Calculated properties

Formula & System & Method & Remark & Result \\
\hline
elementary step SiC* -> C* + Si* on the Ru(0001) surface & - & non-spin-polarized r²SCAN+rVV10//rev-vdW-DF2 & the same calculation in rev-vdW-DF2 missed its lab check; these minima needn't be the lowest & forward energy barrier measured from the nearest reactant-side minimum along the reaction path 0.389 eV; reverse E$_a$ from the product-side minimum next to the TS 0.490 eV \\
OH-terminated SiO$_2$(101) (α-cristobalite, single silanols, 4.9 OH nm⁻²) & etch step (*O)3Si(SH) + HF(g) → (*O)3SiF + H2S(g) (HF replacing SH), A$_{cell}$ = 1.63 nm² & transition-state theory on HSE06-D3(BJ)//r²SCAN+rVV10 & r2SCAN+rVV10 missed its lab check on barriers & log10 of the elementary-step rate per free surface site in s⁻¹ from the gas at p = 1 Torr and T = 25 °C -14.6; log10 of the elementary-step rate per free surface site in s⁻¹ from the gas at p = 1 Torr and T = 250 °C -7.1; log10 of the elementary-step rate per free surface site in s⁻¹ from the gas at p = 1 Torr and T = 600 °C -3.1; log10 of the rate constant in s⁻¹ for passage from the adsorbed state through the TS at 25 °C -12.7; log10 of the rate constant in s⁻¹ for passage from the adsorbed state through the TS at 250 °C -1.9; log10 of the rate constant in s⁻¹ for passage from the adsorbed state through the TS at 600 °C 3.8 \\